First-principles data

HSE06 hybrid DFT run on InSn3Te4 (P4/mmm) finished: density of states within about 0.4 eV of the Fermi level = 0.208 states/eV per atom
HSE06 hybrid DFT run on (101)-oriented scheelite-type CaMoO4 surface, 4.7 Å slab finished: mean distance to the nearest neighbour = 1.837 Å, distance between the film's outermost nuclei = 4.280 Å, shortest distance between two atoms = 1.734 Å
r2SCAN meta-GGA run on (11-20)-oriented hexagonal AsMnRh surface (P6_3mc), 8.1 Å slab finished: density of states within about 0.2 eV of the Fermi level = 0.510 states/eV per atom, spin polarisation near the Fermi level = 1.22 %, largest spin moment on one atom = 3.976 μB
HSEsol run on rhombohedral InO3Sb (R-3), sheet, layer count 3 finished: ionization energy = 6.22 eV
r2SCAN meta-GGA run on Sc3ZnAl3Ge2 (P31m), neutral Al interstitial, 27-atom cell finished: density of states within about 0.4 eV of the Fermi level = 0.435 states/eV per atom
HSE06 hybrid DFT run on (11-20)-oriented trigonal Fe2MnNi surface (P3m1), 7.3 Å slab (remark: doubtful) finished: work function = 3.76 eV
r2SCAN meta-GGA run on (10-10)-oriented hexagonal Ge2In3Mg3Ni surface (P-62m), 18.8 Å slab finished: work function = 4.00 eV
rev-vdW-DF2 run on cubic Cu4NbPd (F-43m), neutral boron at an interstitial site (B_i), 24-atom simulation cell, with respect to the elemental phases (remark: doubtful: it includes the strain energy of another functional's geometry) finished: formation energy = 1.71 eV
DFT (PBEsol) run on orthorhombic BRh6Zn5 (Immm) finished: bulk modulus = 211 GPa
r2SCAN meta-GGA run on (101)-oriented tetragonal Co3Fe5Pd2 surface (P4/mmm), 10.8 Å slab finished: net magnetic moment = 2.16 μB/atom
HISS run on cubic Ag3Sn (Pm-3m), lithium at the silver position (Li_Ag), substitution level 1/24 (remark: doubtful) finished: density of states within about 0.4 eV of the Fermi level = 0.241 states/eV per atom
SOGGA run on trigonal Ca3Ga3Ge2Pd (P31m), silicon at the germanium position (Si_Ge), substitution level 1/6 finished: substitution energy = 0.29 eV
rev-vdW-DF2 run on hexagonal ordered InTe0.5Se0.5 (P-6m2), arsenic at the tellurium position (As_Te), 12.5% As doping (remark: doubtful) finished: net spin moment of the cell = 0.226 μB, largest spin moment on one atom = 0.015 μB
r2SCAN meta-GGA run on tetragonal Ba3O5Si (I4/mcm), tellurium at the silicon position (Te_Si), substitution level 1/4 finished: substitution energy = 7.42 eV
r2SCAN meta-GGA run on monoclinic Ga2GeSr2 (C2/m), neutral strontium self-interstitial (Sr_i), supercell of 30 atoms finished: density of states within about 0.4 eV of the Fermi level = 0.330 states/eV per atom
PET-OMAD-S (machine-learned potential) run on (001)-oriented monoclinic Au2Ni4Si7 surface (C2/m), 22.4 Å slab finished: surface energy = 1.86 J/m2
HSE06 hybrid DFT run on (010)-oriented orthorhombic Fe11Si surface (Cmmm), 17.7 Å slab (remark: doubtful) finished: work function = 4.69 eV
HSE06 hybrid DFT run on Sc8C3O (R-3m), Ti substituting for Sc (next to 3 C), 1 in 16 finished: density of states within about 0.4 eV of the Fermi level = 0.457 states/eV per atom
r2SCAN meta-GGA run on tetragonal RuSc2Zn4 (P4/nmm), zirconium at the scandium position (Zr_Sc) (10-fold site), substitution level 1/8 finished: substitution energy = 0.31 eV
r2SCAN meta-GGA run on SrSiO3 (Pna21), (010) surface, 16.9 Å film finished: surface energy = 0.63 J/m2
MACE-MPA-0 (machine-learned potential) run on monoclinic CoPdSb4 (P2_1/c) finished: bulk modulus = 88 GPa
HSE06 hybrid DFT run on Ca2Mg3La (P4/mmm) finished: density of states within about 0.2 eV of the Fermi level = 0.798 states/eV per atom
HSE06 hybrid DFT run on rhombohedral Cl6K2NaSb (R3), neutral chlorine self-interstitial (Cl_i), supercell of 30 atoms finished: calculated widest gap near the Fermi level = 2.949 eV, calculated gap between filled and empty levels = 0.901 eV, net spin moment of the cell = 1 μB, largest spin moment on one atom = 0.215 μB
HSE06 hybrid DFT run on Pd3V, (111) film, approximately 11 Å thick, with Pt on the outermost Pd sites finished: net magnetic moment = 0.47 μB/atom
optB88-vdW run on monoclinic ordered PbSnS1.75Se0.25 (Pm), neutral lead vacancy (V_Pb) (site 2 of 4), supercell of 32 atoms finished: calculated gap between filled and empty levels = 0.000 eV
SevenNet-0 (machine-learned potential) run on orthorhombic BGa3Mo3 (Imm2) (remark: doubtful: it relaxed to a cell whose proportions differ from the given one's by over 8%) finished: formation energy = 0.02 eV/atom
r²SCAN+SOC run on Y2Sc2Ge2N (I4/mmm), (100) surface, 10.6 Å film finished: density of states within about 0.2 eV of the Fermi level = 0.468 states/eV per atom
DFT (PBEsol) run on monoclinic O8SiTi3 (Pm), neutral oxygen vacancy (V_O) (site 4 of 8), 24-atom simulation cell, with respect to the elemental phases finished: formation energy = 4.85 eV
HISS run on tetragonal CaHfPd6 (P4/mmm), barium at the calcium position (Ba_Ca), substitution level 1/4 finished: density of states within about 0.4 eV of the Fermi level = 0.188 states/eV per atom
vdW-DF3-opt2 run on rock-salt InN (Fm-3m) finished: Poisson's ratio (Hill average) = 0.250, longitudinal speed of sound in a polycrystal = 5.998 km/s, transverse speed of sound in a polycrystal = 3.464 km/s, elastic Debye temperature = 490.1 K; vs lab value: InN (P63mc): Debye temperature 660 K (calorimetric, fit over narrow temperature range, heat capacity Debye fit)
HSE06 hybrid DFT run on cubic Ga12Mg (Im-3) finished: calculated band gap = 0.00 eV
r²SCAN+D3(BJ) run on ScSbS3 (P21/m), sheet, 1 layer finished: cleavage energy = 0.30 J/m2